DFT results

[ωB97X-D3(BJ)] saddle point of the gas-phase H2O + SiH(NH2)3 → H2 + Si(OH)(NH2)3 reaction, singlet path; second reactant: a molecular model of a hydride on nitride; surface modeled: silicon nitride: interatomic distance R(H-O) of the cleaving bond = 1.11 Å, Mayer bond order of the breaking H–O bond = 0.57, interatomic distance R(Si-H) of the cleaving bond = 1.79 Å, Mayer bond order of the breaking Si–H bond = 0.52, forming-bond distance r(H–H) = 1.17 Å, MBO(H–H) for the bond being formed = 0.36
[r²SCAN] amorphous indium gallium zinc oxide with an atomic ratio of In:Ga:Zn = 2:3:1, O atom (bonded to 2 In, 1 Ga and 1 Zn; 3.47 Å from the defect) at interstitial H (charge +1; as a hydroxyl; nearest metals In at 2.7 Å, In at 2.8 Å, In at 2.9 Å, In at 2.9 Å and In at 3.0 Å) (remark: not checked against measurements; a learned potential made the glass; without the cell's charged background, about 0.2 eV higher per unit of positive charge; with the core hole its sign may differ): initial-state oxygen 1s core-electron binding energy minus its mean value in the film without defects = 0.04 eV, initial-state O 1s core-level binding energy shift relative to the same atom in the defect-free structure = 0.10 eV
[r²SCAN] amorphous In-Ga-Zn oxide (In:Ga:Zn = 2:1:1), In atom (bonded to 6 O; 3.40 Å from the defect) at an O vacancy holding two H (charge 0; as two H on metals; the missing O was bonded to 1 In, 1 Ga and 2 Zn; nearest metals In at 1.9 Å, Ga at 2.0 Å, Zn at 2.1 Å, Zn at 2.2 Å and Zn at 3.6 Å) (remark: not checked against measurements; a learned potential made the glass; with the core hole its sign may differ): initial-state indium 1s core-electron binding energy minus its mean value in the film without defects = 0.18 eV, initial-state In 1s core-level binding energy shift relative to the same atom in the defect-free structure = -0.03 eV
[RPBE + transition-state theory with r2SCAN vibrations] tetragonal titanium trialuminide (#139), 0.2 at.% excess Al, D022 structure (remark: the same calculation in r2SCAN missed its lab check on diffusion in compounds): local Arrhenius slope −kB ∂ln D/∂(1/T) at 300 °C for net-transport, non-tracer D of Al within the basal plane = 2.82 eV, log10 of the mass-transport (not tracer) diffusion coefficient of Al in cm²/s at 100 °C in the basal plane = -39.7, log10 of the mass-transport (not tracer) diffusion coefficient of Al in cm²/s at 300 °C in the basal plane = -26.4, log10 of the mass-transport (not tracer) diffusion coefficient of Al in cm²/s at 400 °C in the basal plane = -22.7
[HSE06 ΔSCF on r2SCAN+rVV10 geometries] (0001) face of beta-Si3N4 bearing 6.0 NH2 and 6.0 NH species per square nanometre, C atom (in C9H17HfN2; bonded to H, 2 C and Hf; one of 5 alike) of the adsorbed product of the step N-H* + HfCp(NMe2)3 → N-Hf(C5H5)(NMe2)2* + HNMe2, coverage 0.67 per nm² (remark: not checked against measurements; the product may have lower forms): C 1s ΔBE relative to C bound to H, 2 C and Hf in gaseous CpHf[N(CH3)2]3 = -0.92 eV
[r2SCAN+rVV10] HfBr4 on unpassivated TiN(100), coverage 0.86 per nm², intact (remark: this method missed its lab check): adsorption energy, negative when adsorption is favourable = -3.75 eV
[LAK] tetragonal ZrNi4P2 (#136), r2SCAN structure: product of bulk resistivity and electron mean free path for current along a, with constant mean free path = 12.8 ×10⁻¹⁶ Ω m², (ρ₀λ)_c, constant mean free path = 10.7 ×10⁻¹⁶ Ω m², product of bulk resistivity and electron mean free path ρ0λ (constant λ, conductivity averaged over directions) = 12.0 ×10⁻¹⁶ Ω m²
[HSE06 ΔSCF on r2SCAN geometries] alpha-quartz silicon dioxide (#154), Na-S pair (Na_i–S_O), charge -1, atom: Na with 7 O at 2.29 to 2.96 Å, 1 S at 2.54 Å and 2 Si at 2.94 to 2.96 Å, part of the defect (remark: such values missed their lab check, which had only other elements): Na 1s core-level binding energy shift relative to interstitial Na in charge state +1 = -2.21 eV
[GGA-PBEsol] CaTiO3 with the perovskite structure, (111) film clamped to the lattice of SrRuO3, space group Pc, pseudocubic axes a ≤ b ≤ c (remark: the same calculation in PBEsol on the r2SCAN+rVV10 structure missed its lab check): optical dielectric constant ε_opt (E ∥ a) = 6.05, bb component of the electronic dielectric tensor = 6.05, high-frequency dielectric constant along c = 5.83
[ωB97M-V/C-PCM//B3LYP-D4] Ge-H cleavage reaction between F⁻(aq) and the Ge(GeH3)2(SiH3)-H cluster model of SiGe, 3 further explicit waters, etchant at 1 mol/L, direct path with no adduct (remark: this method missed its lab check): ΔG(separated reactants → reactant complex) at 25 °C = 46.2 kJ mol⁻¹, free energy change at 25 °C from the separate reactants to the transition state for Ge-F bond making, Ge-H bond breaking and H transfer = 176.3 kJ mol⁻¹, Gibbs free energy change from the separated reactants to the product complex at 25 °C = 62.4 kJ mol⁻¹
[LDA] Pca2₁ ZrO2 with 18.8% Sn on the cation sites, stress-free, one quasi-random Zr26Sn6O64 cell (remark: not checked against measurements): mean optical dielectric constant = 5.42
[RPBE//rev-vdW-DF2] the reaction COOH* → CO2* + H* on Al-terminated RuAl(100) (remark: not checked against measurements): reaction energy for separately adsorbed reactants and products = -0.47 eV